Mo(001)/Pca2_1-Hf₀.₅Zr₀.₅O₂(001)/Mo(001) junction in short circuit, 8 cation planes thick, ordered alloy, bcc Mo strained to fit the film, abrupt single-domain model, polarization counted from cubic fluorite, at the interface that the polarization points toward / r²SCAN+rVV10 (remark: not checked against measurements; the electrode is strained by up to 5.6%) / areal density of contacts from the film's O to the electrode's Mo 9.5 per nm² / shortest length of contacts from the film's O to the electrode's Mo 2.07 Å / mean length of contacts from the film's O to the electrode's Mo 2.20 Å / areal density of contacts from the film's Zr to the electrode's Mo 17.0 per nm² / shortest length of contacts from the film's Zr to the electrode's Mo 2.77 Å / mean length of contacts from the film's Zr to the electrode's Mo 3.37 Å